{"compound": "Co2NiCu4", "space_group": "#1", "method": "MACE-MPA-0 (machine-learned potential)", "bulk modulus B_0 [GPa]": 153}
{"compound": "BaPb2O3", "space_group": "C2/c", "system": "at 2 GPa", "method": "evGW0@PBEsol", "threshold energy for strong absorption (10 per micrometer) [eV]": 3.209, "optical reflectivity at a wavelength of 589 nm [%]": 17.61, "index of refraction at 589 nm": 2.446, "optical extinction coefficient at a wavelength of 589 nm": 0.000, "index of refraction at 193 nm": 1.864, "optical extinction coefficient at a wavelength of 193 nm": 1.403}
{"compound": "Co3NiAl2", "space_group": "#8", "system": "+0.8% biaxial strain parallel to (100)", "method": "MACE-MPA-0 (machine-learned potential)", "V/N [Å^3/atom]": 11.7}
{"compound": "TiNi5As", "space_group": "#123", "method": "HSE06", "remark": "doubtful: it includes the strain energy of another functional's geometry", "ΔE_f [eV atom⁻¹]": -0.36}
{"compound": "HfNb2Si2C5", "space_group": "P3m1", "method": "MS2", "electronic DOS in a window of about ±0.2 eV centered on the Fermi energy [states/eV per atom]": 0.344}
{"compound": "LaInSe3", "space_group": "#160", "method": "r2SCAN+rVV10", "hole effective mass (harmonic mean over directions) [m0]": 0.948}
{"compound": "Ba2GeTe3", "space_group": "#164", "method": "PET-OMat-S (machine-learned potential)", "lowest zone-centre optic mode frequency (negative when imaginary) [cm^-1]": -40.07}
{"compound": "RuAgF6", "space_group": "R-3", "system": "+2.4% uniaxial strain along [0001]", "method": "PBEsol0", "maximum spin magnetic moment on a single atom [μB]": 2.254}